| Compound | Symmetry | Method | Result |
|---|---|---|---|
| rubidium potassium tin sulfide RbKSnS<sub>3</sub> | P-1 | DFT-HSE06 | computed smallest direct band-gap energy E<sub>g</sub>,dir 3.41 eV; computed band gap with SOC 3.40 eV; computed minimum vertical band gap in the presence of SOC 3.40 eV |
| cesium europium niobium bromide Cs<sub>2</sub>EuNb<sub>6</sub>Br<sub>18</sub> | R-3 | DFT-HSE06 | computed smallest direct band-gap energy E<sub>g</sub>,dir 1.28 eV |
| C<sub>15</sub>H<sub>17</sub>N<sub>3</sub>O<sub>3</sub> | P-1 | DFT-HSE06 | computed smallest direct band-gap energy E<sub>g</sub>,dir 4.69 eV; computed band gap with SOC 4.68 eV |
| NiZnGe<sub>2</sub>O<sub>6</sub> | C2/c | DFT-HSE06 | computed smallest direct band-gap energy E<sub>g</sub>,dir 3.71 eV |